According to r²SCAN, LaZn₂Si₂N [P4/mmm, tetragonal] (remark: doubtful: it includes the strain energy of another functional's geometry) has a formation energy from the elements of -0.21 eV per atom. At the PET-OMat-S (machine-learned potential) level, BaCaMn4Sb4 [Pm] (remark: doubtful: it relaxed to a cell whose proportions differ from the given one's by over 8%) shows a formation energy from the elements of -0.26 eV per atom.